Calculated properties

At the LDA on r²SCAN+rVV10 geometries level, ferroelectric orthorhombic (Pca2_1) Hf0.5Zr0.5O2(001) sandwiched between short-circuited Co-terminated CoSi2(001) electrodes (8 cation planes thick, ordered alloy, fluorite-type CoSi2 strained to fit the film, abrupt single-domain model, polarization counted from cubic fluorite) (remark: not checked against measurements; the electrode is strained by up to 5.1%) shows an out-of-plane electric field in the film (negative when opposite to the polarization) of 6.0 MV/cm. At the LDA on r²SCAN+rVV10 geometries level, a wurtzite AlN(0001) slab between two NiAl(110) contacts held at equal potential (8 cation planes thick, CsCl-type NiAl strained to fit the film, abrupt single-domain model) (remark: not checked against measurements; the electrode is strained by up to 6.0%) shows an out-of-plane electric field in the film (negative when opposite to the polarization) of 2.2 MV/cm. At the LDA on r²SCAN+rVV10 geometries level, a shorted capacitor of tetragonal (P4mm) BaTiO3 (001) between VN(001) electrodes (17 cation planes thick, ending in TiO2, rock-salt VN strained to fit the film, abrupt single-domain model) (remark: not checked against measurements; carriers spilled into the film in r2SCAN+rVV10, so barriers and fields reflect a pinned band edge, not the interface) shows an out-of-plane electric field in the film (negative when opposite to the polarization) of -0.3 MV/cm. At the TASK on r²SCAN+rVV10 geometries level, a shorted FeCAP made of (001)-oriented Pca21 Hf0.5Zr0.5O2 and W(110) electrodes (8 cation planes thick, ordered alloy, bcc W strained to fit the film, abrupt single-domain model, polarization counted from cubic fluorite, with 1/2 F added for each outermost cation at its top interface, polarized away from the top interface) (remark: not checked against measurements) shows an out-of-plane electric field in the film (negative when opposite to the polarization) of 2.7 MV/cm. According to TASK on r²SCAN+rVV10 geometries, a shorted capacitor of wurtzite Al0.67Sc0.33N (0001) between Ir-ended IrAl(001) electrodes (8 cation planes thick, ordered alloy with zigzag chains of the rarer cation, CsCl-type IrAl strained to fit the film, abrupt single-domain model) (remark: not checked against measurements; the electrode is strained by up to 5.7%) has an out-of-plane electric field in the film (negative when opposite to the polarization) of -2.9 MV/cm. At the TASK on r²SCAN+rVV10 geometries level, the Pt(111)/w-Al0.67Sc0.33N(0001)/Pt(111) capacitor in short circuit (8 cation planes thick, ordered alloy with zigzag chains of the rarer cation, at +1% biaxial strain, fcc Pt strained to fit the film, abrupt single-domain model) (remark: not checked against measurements) shows an out-of-plane electric field in the film (negative when opposite to the polarization) of 1.3 MV/cm. At the LDA on r²SCAN+rVV10 geometries level, a short-circuited ZrN(111)/GaN(0001)/ZrN(111) capacitor with a wurtzite film and Zr-terminated electrodes (8 cation planes thick, rock-salt ZrN strained to fit the film, abrupt single-domain model) (remark: not checked against measurements; carriers spilled into the film in r2SCAN+rVV10, so barriers and fields reflect a pinned band edge, not the interface) shows an out-of-plane electric field in the film (negative when opposite to the polarization) of 8.2 MV/cm. According to r²SCAN+rVV10, the Al(111)/w-Al0.67Sc0.33N(0001)/Al(111) capacitor in short circuit (8 cation planes thick, ordered alloy with zigzag chains of the rarer cation, fcc Al strained to fit the film, abrupt single-domain model, with 1 N removed and 1 O added for each outermost cation at its top interface, polarized away from the top interface) (remark: not checked against measurements) has an out-of-plane electric field in the film (negative when opposite to the polarization) of 3.0 MV/cm. According to RPBE on r²SCAN+rVV10 geometries, the Mo(111)/w-AlN(0001)/Mo(111) capacitor in short circuit (8 cation planes thick, bcc Mo strained to fit the film, abrupt single-domain model) (remark: not checked against measurements; an electrode reconstructed) has an out-of-plane electric field in the film (negative when opposite to the polarization) of -0.1 MV/cm. According to RPBE on r²SCAN+rVV10 geometries, ferroelectric t-BaTiO3(001) (P4mm) between (001)-oriented chromium plates with no voltage across them (17 cation planes thick, ending in BaO, bcc Cr strained to fit the film, abrupt single-domain model, polarity named as it started) (remark: not checked against measurements; the film lost most of its polarization as it relaxed; carriers spilled into the film in r2SCAN+rVV10, so barriers and fields reflect a pinned band edge, not the interface; rough, as the potential in the film isn't linear) has an out-of-plane electric field in the film (negative when opposite to the polarization) of 0.0 MV/cm. At the TASK on r²SCAN+rVV10 geometries level, a ferroelectric Pca2_1 HfO2(111) film sandwiched between N-terminated MoN(0001) electrodes under short-circuit conditions (6 cation planes thick, NiAs-type MoN strained to fit the film, abrupt single-domain model, polarization counted from cubic fluorite) (remark: not checked against measurements; the electrode is strained by up to 5.9%; an electrode reconstructed) shows an out-of-plane electric field in the film (negative when opposite to the polarization) of -1.9 MV/cm. At the LDA on r²SCAN+rVV10 geometries level, ferroelectric t-PbZr0.5Ti0.5O3(001) (P4mm) between (001)-oriented copper plates with no voltage across them (17 cation planes thick, ending in (Zr,Ti)O2, ordered alloy, fcc Cu strained to fit the film, abrupt single-domain model) (remark: not checked against measurements; a band edge may be pinned at the Fermi level) shows an out-of-plane electric field in the film (negative when opposite to the polarization) of -3.0 MV/cm. According to LDA on r²SCAN+rVV10 geometries, a Hf0.5Zr0.5O2(001) thin-film capacitor (polar Pca21 phase, VO2-terminated SrVO3(001) electrodes, short-circuited) (8 cation planes thick, ordered alloy, cubic perovskite SrVO3 strained to fit the film, abrupt single-domain model, polarization counted from cubic fluorite) (remark: not checked against measurements; the electrode is strained by up to 6.8%; an electrode reconstructed; sensitive to spin) has an out-of-plane electric field in the film (negative when opposite to the polarization) of 0.4 MV/cm. According to LDA on r²SCAN+rVV10 geometries, the Ir(111)/w-GaN(0001)/Ir(111) capacitor in short circuit (8 cation planes thick, fcc Ir strained to fit the film, abrupt single-domain model) (remark: not checked against measurements) has an out-of-plane electric field in the film (negative when opposite to the polarization) of 2.8 MV/cm. At the r²SCAN+rVV10 level, a shorted capacitor of polar (Pca21) Hf0.5Zr0.5O2 (001) between Ti-ended TiN(111) electrodes (8 cation planes thick, ordered alloy, rock-salt TiN strained to fit the film, abrupt single-domain model, polarization counted from cubic fluorite, with 1/2 O added for each outermost cation at its top interface, polarized away from the top interface) (remark: not checked against measurements; the film became distorted at an interface) shows an out-of-plane electric field in the film (negative when opposite to the polarization) of -0.8 MV/cm. According to PBEsol in Quantum ESPRESSO on r²SCAN+rVV10 geometries, a shorted capacitor of wurtzite GaN (0001) between Nb-ended NbN(111) electrodes (8 cation planes thick, rock-salt NbN strained to fit the film, single domain) (remark: not checked against measurements; an interface reacted; a band edge is near the Fermi level in r2SCAN+rVV10, so carriers may spill into the film) has an out-of-plane electric field in the film (negative when opposite to the polarization) of -3.0 MV/cm.